Simulation summary

Si–H bond scission by HF(aq) in the SiH(GeH$_3$)(OH)–H cluster model of SiGe, 3 additional explicit H₂O, etchant at 1 mol L⁻¹, associative reaction path
functional: DLPNO-CCSD(T)/CBS//B3LYP-D4 plus ωB97M-V/SMD solvation
remark: this method missed its lab check; the change with temperature is unreliable
log10 of the Eyring rate per bond in s⁻¹ (80 °C, 1 mol/L of etchant): 0.2

porous OSG (SiCOH) with CH3/Si = 2/3 (Si$_{27}$C$_{18}$O$_{45}$H$_{54}$ cell), reaction Si-CH3 + CH3OH → Si-OCH3 + CH4 of one molecule with one Si-CH3 bond, in the reacted structure, from one site chosen for its low-lying saddle point, scissile bond 1.84 Å, target Si with a first shell of 3 O and 1 C, leaving C with 3 H and 1 Si at 110°, 111° and 111° to the scissile bond
functional: r²SCAN+rVV10
remark: the glass is a bond-switching model
distance from the attacked Si to the molecule's O: 1.62 Å

the reaction MoBr4* → MoBr3* + Br* on Si-terminated tetragonal MoSi2(112) precovered with 16.9 Si per nm², 1.24 nm² cell
functional: r²SCAN+rVV10//rev-vdW-DF2
remark: the same calculation in rev-vdW-DF2 missed its lab check on clean surfaces' barriers; the layer has a lower arrangement that the search missed; the saddle has no imaginary mode on a rigid slab; the surface itself rearranges; counts from the reactant's rearranged layer
energy of the transition state relative to the gas-phase reactant: -3.01 eV

an extra Ti atom in silicon-rich hydrogenated amorphous silicon nitride (SiN:H) with 13% H, charge +1, mean over cells' lowest sites
functional: DFT-r2SCAN
remark: the glass is a bond-switching model
net spin moment: 1 μB